First-principles data

Q: What does DFT (r2SCAN) give for trilithium phosphate (110) [P-43n] (remark: may be polar)?
A: The surface energy is 1.25 J/m2.

Q: What does r2SCAN+rVV10 give for Fr2SrCdAt6 (001) [I4/m]?
A: The surface energy is 0.21 J/m2.

Q: What does r2SCAN+rVV10 give for the (213) surface of KTlBr4 [I41/a]?
A: The surface energy is 0.20 J/m2.

Task: estimate the DFT (r2SCAN) result for Nb4GaC3 (10-11) [P63/mmc].
Answer: surface energy 2.31 J/m2